PET-MAD (a learned potential) run on a Σ3(111) grain boundary in Mo with O for its tight atom finished: segregation energy per defect = -2.17 eV, excess volume per unit area = 0.526 Å
HSE06 (VASP, on a learned potential's structure) run on O-Si(4+)-NH jump of S in amorphous SiO₂ model E (O replaced by NH, around 31, θ(Si-O-Si) = 120° and 120°) finished: reaction energy ΔE for the diffusion step = -0.291 eV, migration energy = 1.53 eV
LDA (SIESTA, on a learned potential's structure, single-ζ) run on Cl-doped Ru (10-14) GB (interstitial site 2) finished: RA = 0.6721 fΩ m²
r2SCAN (VASP, four layers) run on oxygen on Lu(0001) at +3% strain finished: adsorption energy ΔE_O at θ = 1/4 ML = -6.76 eV, E_ads(O) from 1/4 to 1/2 ML = -6.58 eV, differential O chemisorption energy (1/2 → 1 ML) = -6.42 eV, work function change at 1/4 ML = 0.00 eV
PET-MAD (a learned potential, unrelaxed) run on Ga for Ge in the film (site 17, with 5 Ti, 1 Ge and 3 Si as neighbours) at a contact of amorphous Ti0.50(Si,Ge)0.50 on Si0.5Ge0.5, wide sample 3 finished: segregation energy relative to the bulk = 0.141 eV
PET-MAD (a learned potential) run on Li migration along O-Si⁴⁺-O at the Si(110)/SiO₂ interface (model H, around site 5, Si-O-Si angles 114° and 134°) finished: reaction energy ΔE for the diffusion step = -0.0504 eV, migration energy = 0.152 eV
r2SCAN run on B-doped Co Σ11(113) GB (interstitial site 1 plus loose substitutional site) finished: segregation energy per defect = -0.979 eV, GB energy = -2.51 J/m^2, excess volume per unit area = 1.07 Å, RA = 1.174 fΩ m²
PET-MAD (a learned potential) run on atomic oxygen on a +1.5% strained Nb(110) surface finished: adsorption energy ΔE_O at θ = 1/4 ML = -5.88 eV, E_ads(O) from 1/4 to 1/2 ML = -5.74 eV, differential O chemisorption energy (1/2 → 1 ML) = -5.22 eV, perpendicular stretch frequency ν⊥ of O adatoms at 1/4 ML = 477 cm^-1
PET-MAD (a learned potential) run on Pb hopping along O-C(for Si⁴⁺)-O at a Si(110)/SiO2 interface, model A (around 12: Si-O-Si 131° and 129°) at +4.0% strain finished: reaction energy ΔE for the diffusion step = 0.161 eV, migration energy = 2.84 eV
kinetic Monte Carlo on r2SCAN (our DFT code) run on O/W(110) (2 L O₂ at 600 K) finished: θO = 0.073 ML
PET-MAD (a learned potential) run on O/Re/Ir/Re(0001) at +4% strain finished: adsorption energy ΔE_O at θ = 1/4 ML = -4.93 eV, E_ads(O) from 1/4 to 1/2 ML = -4.81 eV, differential O chemisorption energy (1/2 → 1 ML) = -4.04 eV, perpendicular stretch frequency ν⊥ of O adatoms at 1/4 ML = 497 cm^-1
PET-MAD (a learned potential) run on (31-40) GB in Ru (configuration 2) with interstitial S at site 1 finished: segregation energy per defect = -1.58 eV, GB energy = 1.11 J/m^2, excess volume per unit area = 0.522 Å
PET-MAD (a learned potential) run on O-Si(IV)-O hopping route for nitrogen at the Si(110)/SiO₂ boundary strained to +4.4% (structure A, around site #19, 139° and 147° Si-O-Si angles) finished: reaction energy ΔE for the diffusion step = -0.786 eV, migration energy = 0.582 eV
r2SCAN run on a (10-11) grain boundary in Ru with O in hole 2 and O for its tight atom finished: segregation energy per defect = -1.83 eV, GB energy = -3.87 J/m^2, excess volume per unit area = 1.05 Å, RA = 0.9765 fΩ m²
OrbMol (a learned potential, on PBE0 structures) run on insertion reaction SiFCl + H₃Si–F → H₃Si–SiFCl–F finished: prereactive complex binding energy = 17.47 kJ/mol, insertion barrier height = 61.07 kJ/mol, energy of reaction = -142.35 kJ/mol
HSE06 run on diffusion jump of sulfur along Si(IV)–O–Si(IV) in the model E amorphous SiO₂ network (linkage 38, θ(Si–O–Si) = 145°) finished: formation energy E_f relative to the atom in bulk crystalline Si = 2.65 eV, migration energy = 0.387 eV
OrbMol (a learned potential, on PBE0 structures) run on reaction in which CCl(SH) inserts into the bond between H₃C and SiH₃ finished: insertion barrier height = 65.62 kJ/mol, energy of reaction = -243.21 kJ/mol, singlet–triplet splitting of the attacking species = 101.99 kJ/mol
PET-MAD (a learned potential) run on Σ3 (110) twist boundary in molybdenum with interstitial sulfur at position 1 and interstitial oxygen at position 2 finished: segregation energy per defect = -1.52 eV, excess volume per unit area = 0.894 Å
the mean of r2SCAN and BEEF-vdW run on atomic oxygen on a -1% strained Pt(111) surface finished: adsorption energy ΔE_O at θ = 1/4 ML = -0.955 eV, E_ads(O) from 1/4 to 1/2 ML = -0.378 eV, differential O chemisorption energy (1/2 → 1 ML) = 0.8 eV, work function change at 1/4 ML = 0.11 eV, perpendicular stretch frequency ν⊥ of O adatoms at 1/4 ML = 466 cm^-1, ΔE_swap of the top two layers with O adsorbed = 0.00 eV atom⁻¹
PET-MAD (a learned potential) run on Σ13(320) CSL boundary in W with solute O placed interstitially at site no. 1 finished: segregation energy per defect = -2.74 eV, excess volume per unit area = 0.358 Å
PET-MAD (a learned potential, unrelaxed) run on Sb-doped a-Ti₀.₅₀Si₀.₅₀/Si contact (sample 7, dopant on Si site 1 in plane 3, with 4 Si neighbors) finished: segregation energy relative to the bulk = 0.436 eV
a tunnelling model on r2SCAN (VASP, relaxed, spin orbit: False) run on Sb_Si at the a-Ti₀.₅₀(Si,Ge)0.50/Si₀.₅Ge₀.₅ contact (sample 16, plane 5, site 1, neighbours: 3 Ge, 1 Si) finished: log10 of the specific contact resistivity in Ω·cm² = -9.43
the mean of r2SCAN and BEEF-vdW run on oxygen on a monolayer of Ni on Cu on Ni(111) at +2% strain finished: adsorption energy ΔE_O at θ = 1/4 ML = -2.70 eV, E_ads(O) from 1/4 to 1/2 ML = -1.66 eV, differential O chemisorption energy (1/2 → 1 ML) = -0.089 eV, perpendicular stretch frequency ν⊥ of O adatoms at 1/4 ML = 497 cm^-1, ΔE_swap of the top two layers with O adsorbed = 0.39 eV atom⁻¹
PET-MAD (a learned potential) run on a Σ7(123) grain boundary in Mo with C in hole 1 and C in hole 3 and C for its roomy atom and S for its tight atom finished: segregation energy per defect = -0.959 eV, excess volume per unit area = 1.74 Å